DFT results

| Formula | Symmetry | Functional | Result |
|---|---|---|---|
| Cu2HgGeSe2S2 | Fmm2 | DFT (r2SCAN) | Ge 4p electron count per atom (filled states) 2.2; Se 4p electron count per atom (filled states) 4.7; Se 4p-band center vs. VBM (occupied states) -3.62 eV; S 3p electron count per atom (filled states) 4.8; S 3p-band center vs. VBM (occupied states) -4.12 eV |
| Y8GeSb4Se3 | R-3m | r2SCAN+rVV10 | Y 4d electron count per atom (filled states) 2.0; normalized first moment of the occupied Y 4d projected density of states about EF -3.23 eV; Ge 4s electron count per atom (filled states) 1.4; normalized first moment of the occupied Ge 4s projected density of states about EF -8.38 eV; Ge 4p electron count per atom (filled states) 3.3; normalized first moment of the occupied Ge 4p projected density of states about EF -1.96 eV |
| Cs2CrSe2S | C2/c | r2SCAN+rVV10 | S 3p electron count per atom (filled states) 4.9; S 3p-band center vs. VBM (occupied states) -2.13 eV |
| Ca3SnBr8 | R-3m | r2SCAN+rVV10 | Sn 5s electron count per atom (filled states) 2.0; Sn 5s-band center vs. VBM (occupied states) -4.87 eV; Sn 5p electron count per atom (filled states) 1.5; Br 4p electron count per atom (filled states) 5.6; Br 4p-band center vs. VBM (occupied states) -2.32 eV |
| HfCoAl2 | Cmcm | DFT (r2SCAN) | Hf 5d electron count per atom (filled states) 3.1; normalized first moment of the occupied Hf 5d projected density of states about EF -2.35 eV; Co 3d electron count per atom (filled states) 8.0; normalized first moment of the occupied Co 3d projected density of states about EF -1.63 eV; Al 3p electron count per atom (filled states) 2.3; normalized first moment of the occupied Al 3p projected density of states about EF -3.29 eV |
| In7RhGeO8 | F-43m | DFT (r2SCAN) | In 5s electron count per atom (filled states) 0.9; In 5s-band center vs. VBM (occupied states) -4.08 eV; In 5p electron count per atom (filled states) 1.1; In 5p-band center vs. VBM (occupied states) -2.96 eV; Rh 4d electron count per atom (filled states) 8.5; Rh 4d-band center vs. VBM (occupied states) -1.27 eV |
| CaRuRhGe2 | I-4m2 | DFT (r2SCAN) | Ge 4p electron count per atom (filled states) 2.9; normalized first moment of the occupied Ge 4p projected density of states about EF -3.47 eV |
| Ti3Pd2In2 | R-3m | DFT (r2SCAN) | Ti 3d electron count per atom (filled states) 2.8; normalized first moment of the occupied Ti 3d projected density of states about EF -1.82 eV; Pd 4d electron count per atom (filled states) 9.3; normalized first moment of the occupied Pd 4d projected density of states about EF -3.78 eV; In 5s electron count per atom (filled states) 1.2; normalized first moment of the occupied In 5s projected density of states about EF -6.56 eV |
| HfNiIr | P63/mmc | DFT (r2SCAN) | Hf 5d electron count per atom (filled states) 3.1; normalized first moment of the occupied Hf 5d projected density of states about EF -3.20 eV; Ni 3d electron count per atom (filled states) 8.8; normalized first moment of the occupied Ni 3d projected density of states about EF -2.01 eV; Ir 5d electron count per atom (filled states) 8.0; normalized first moment of the occupied Ir 5d projected density of states about EF -3.16 eV |
| Sr2LaWO6 | P-1 | r2SCAN+U | O 2p electron count per atom (filled states) 5.0; O 2p-band center vs. VBM (occupied states) -4.17 eV |
| PaHCl2 | P63/mmc | r2SCAN+rVV10 | Pa 6d electron count per atom (filled states) 1.9; normalized first moment of the occupied Pa 6d projected density of states about EF -5.68 eV; Pa 5f electron count per atom (filled states) 2.0; normalized first moment of the occupied Pa 5f projected density of states about EF -1.14 eV; H 1s electron count per atom (filled states) 1.0; normalized first moment of the occupied H 1s projected density of states about EF -5.61 eV |
| PdC6N4H8Cl2 | P-1 | r2SCAN+rVV10 | H 1s electron count per atom (filled states) 0.6; H 1s-band center vs. VBM (occupied states) -7.24 eV; Cl 3p electron count per atom (filled states) 5.5; Cl 3p-band center vs. VBM (occupied states) -2.10 eV |
| C19H10AuClF4NPS | P-1 | r2SCAN+rVV10 | Cl 3p electron count per atom (filled states) 5.6; Cl 3p-band center vs. VBM (occupied states) -1.26 eV; F 2p electron count per atom (filled states) 5.2; F 2p-band center vs. VBM (occupied states) -6.20 eV |
| ZnInAlF6 | Imma | DFT (r2SCAN) | Zn 3d electron count per atom (filled states) 10; Zn 3d-band center vs. VBM (occupied states) -3.44 eV; In 5s electron count per atom (filled states) 1.9; In 5s-band center vs. VBM (occupied states) -0.82 eV; In 5p electron count per atom (filled states) 0.4; In 5p-band center vs. VBM (occupied states) -3.10 eV |
| CsSn2VF8 | P-1 | r2SCAN+U | V 3d electron count per atom (filled states) 2.9; V 3d-band center vs. VBM (occupied states) -2.18 eV; F 2p electron count per atom (filled states) 5.6; F 2p-band center vs. VBM (occupied states) -4.48 eV |
| MoZnSn4 | I4/mcm | DFT (r2SCAN) | Sn 5p electron count per atom (filled states) 2.6; normalized first moment of the occupied Sn 5p projected density of states about EF -3.08 eV |
| CsGe | P-43n | DFT (r2SCAN) | Cs 5p electron count per atom (filled states) 5.9; Cs 5p-band center vs. VBM (occupied states) -9.70 eV; Ge 4s electron count per atom (filled states) 1.6; Ge 4s-band center vs. VBM (occupied states) -6.82 eV; Ge 4p electron count per atom (filled states) 3.0; Ge 4p-band center vs. VBM (occupied states) -1.35 eV |
| ZrRhPdAl | F-43m | DFT (r2SCAN) | Zr 4d electron count per atom (filled states) 2.9; normalized first moment of the occupied Zr 4d projected density of states about EF -3.23 eV; Rh 4d electron count per atom (filled states) 8.4; normalized first moment of the occupied Rh 4d projected density of states about EF -2.96 eV; Pd 4d electron count per atom (filled states) 9.2; normalized first moment of the occupied Pd 4d projected density of states about EF -4.06 eV |
| C9H18ClNO2 | P21 | r2SCAN+rVV10 | C 2p electron count per atom (filled states) 2.9; C 2p-band center vs. VBM (occupied states) -4.14 eV; H 1s electron count per atom (filled states) 0.7; H 1s-band center vs. VBM (occupied states) -4.83 eV; O 2p electron count per atom (filled states) 4.5; O 2p-band center vs. VBM (occupied states) -3.25 eV |
| InTaS2 | P-6m2 | DFT (r2SCAN) | In 5s electron count per atom (filled states) 1.3; normalized first moment of the occupied In 5s projected density of states about EF -4.69 eV; In 5p electron count per atom (filled states) 1.6; Ta 5d electron count per atom (filled states) 4.0; S 3p electron count per atom (filled states) 4.4; normalized first moment of the occupied S 3p projected density of states about EF -3.99 eV |
| Mg2ZrCo9 | R-3m | DFT (r2SCAN) | Zr 4d electron count per atom (filled states) 3.2; normalized first moment of the occupied Zr 4d projected density of states about EF -2.70 eV; Co 3d electron count per atom (filled states) 7.8; normalized first moment of the occupied Co 3d projected density of states about EF -2.77 eV |
| PuNi3-type GdFe3 | R-3m | DFT (r2SCAN) | Gd 5d electron count per atom (filled states) 2.5; normalized first moment of the occupied Gd 5d projected density of states about EF -2.00 eV; Gd 4f electron count per atom (filled states) 7.0; normalized first moment of the occupied Gd 4f projected density of states about EF -4.64 eV; Fe 3d electron count per atom (filled states) 6.7; normalized first moment of the occupied Fe 3d projected density of states about EF -2.33 eV |
| TaV5Mo4 | P4/mmm | DFT (r2SCAN) | Ta 5d electron count per atom (filled states) 4.1; normalized first moment of the occupied Ta 5d projected density of states about EF -1.88 eV; V 3d electron count per atom (filled states) 3.9; normalized first moment of the occupied V 3d projected density of states about EF -1.53 eV; Mo 4d electron count per atom (filled states) 5.4; normalized first moment of the occupied Mo 4d projected density of states about EF -2.12 eV |
| Nb6GaGe | Pm-3 | DFT (r2SCAN) | Nb 4d electron count per atom (filled states) 4.3; normalized first moment of the occupied Nb 4d projected density of states about EF -1.90 eV; Ga 4s electron count per atom (filled states) 1.0; normalized first moment of the occupied Ga 4s projected density of states about EF -7.11 eV; Ga 4p electron count per atom (filled states) 2.3; normalized first moment of the occupied Ga 4p projected density of states about EF -2.64 eV |